DFT results

La2 O4 Pt1 in #64; r2SCAN; oxygen 2p occupation number per atom: 4.8; VBM-referenced center of mass of the occupied O 2p partial DOS: -2.78 eV
Co7 La3 Pd2 in #166; r2SCAN; ρλ product along the least favorable axis: 163 ×10⁻¹⁶ Ω m²; spin polarisation of the current: 8 %
As4 Au1 Ca2 Pd3 in #115; r2SCAN; real part ε_1 of the complex permittivity for 633 nm light: -6.3; ε_2 at 633 nm: 9.0
Hg11 K3 in #71; r2SCAN; CIELAB lightness L*: 74; a* coordinate in CIELAB color space: 1; b* coordinate in CIELAB colour space: -9; C*_ab: 9
Al1 Rh2 in #62; r2SCAN; rhodium 4d occupation number per atom: 8.3; band center ε_4d − E_F of occupied Rh states: -2.65 eV; aluminum 3p occupation number per atom: 2.0; band center ε_3p − E_F of occupied Al states: -3.83 eV
NaYbS2 in R-3m; r2SCAN; maximum local spin magnetic moment μ_spin within a sphere: 0.76 Bohr magnetons
Cl2 F8 Li1 in #15; r2SCAN+rVV10; intraband plasma frequency: 0.59 eV; RMS Fermi velocity: 0.87 ×10⁵ m/s; ρ_0 × λ: 126 ×10⁻¹⁶ Ω m²; plasma frequency along the direction where it is lowest: 0.55 eV; maximum plasma frequency: 0.64 eV; ρλ along the most favorable axis: 107 ×10⁻¹⁶ Ω m²
GeNbTe4 in Cmc21; r2SCAN+rVV10; DOS at the Fermi level: 0.51 per eV per atom
Ge1 In1 O6 Ta1 in #163; r2SCAN + spin-orbit coupling; VB spin splitting: 0.00 meV; VB spin-splitting coefficient α: 0.00 eV Å; spin-orbit-induced spin splitting in the conduction band: 0.00 meV; linear spin-splitting coefficient of the conduction band: 0.00 eV Å
Na6GaF12 in R-3; r2SCAN; avg. Bader vol. (Na): 8.1 Å3; avg. Bader vol. (Ga): 6.5 Å3; avg. Bader vol. (F): 15.8 Å3
MnFe4Zn in P-3m1; r2SCAN; shear modulus: 52.8 GPa; modulus of elasticity: 140 GPa; Poisson's ratio σ: 0.32; density ρ: 7.71 g/cm^3; bulk modulus of elasticity: 129 GPa; universal anisotropic index: 5.4
Sc2ZrIr in Pnma; r2SCAN; intraband plasma frequency: 2.16 eV; RMS Fermi velocity: 1.92 ×10⁵ m/s; ρ_0 × λ: 21.9 ×10⁻¹⁶ Ω m²; plasma frequency along the direction where it is lowest: 1.76 eV; maximum plasma frequency: 2.78 eV; ρλ along the most favorable axis: 14.3 ×10⁻¹⁶ Ω m²